monoclinic HfO2 [P21/c], N on O's site next to Si on Hf's site, charge -1, on the O site with 4 Hf at 2.14 to 2.25 Å, atom: N with 1 Si at 1.76 Å and 3 Hf at 2.22 to 2.30 Å, part of the defect; r2SCAN; ground-state partial charge on nitrogen from Bader analysis -1.93 e
wurtzite GaN [P63mc], Ge on Ga's site next to interstitial N, charge 0; r2SCAN; N Bader charge (one atom, 3.2 Å from the defect center) -1.61 e; N Bader charge (one atom, 3.3 Å from the defect center) -1.61 e; Ga Bader charge (one atom, 3.8 Å from the defect center) 1.65 e; N Bader charge (one atom, 3.9 Å from the defect center) -1.60 e; q$_{Bader}$(N) averaged over 2 atoms 4.0 Å from the defect center -1.62 e; N Bader charge (one atom, 4.4 Å from the defect center) -1.62 e
w-aluminum nitride, Mg-H pair ($\mathrm{Mg_{Al}}$–$\mathrm{H_{i}}$), charge 0, atom: N with 1 H at 1.03 Å, 3 Al at 1.95 to 1.96 Å and 1 Mg at 2.13 Å, 1.0 Å from the defect; r2SCAN; ground-state partial charge on nitrogen from Bader analysis -2.09 e; shift in the QTAIM atomic charge of N from its value in the defect-free crystal 0.31 e
β-Si$_3$N$_4$(0001) slab terminated by 6.0 NH$_2$ and 6.0 NH per square nanometer of surface, surface N atom (bonded to 2 H and Si, and to Ir of the adsorbate; 0.3 Å above the adsorbate-free surface's top heavy atom) beside the adsorbed product of the step N-H* + Ir(acac)3 → N-Ir(acac)2* + Hacac, adsorbed at a surface density of 0.67 × 10¹⁴ per cm²; r2SCAN on r2SCAN+rVV10 geometries (remark: the product may have lower forms); initial-state Bader charge of N (no core hole) -1.46 e; atoms-in-molecules (AIM) charge on N with the core vacancy present and its charge counted -1.37 e